With r2SCAN+rVV10, we obtain for Ag2HgSiTe2Se2 (space group #5) a B0 of 35 GPa.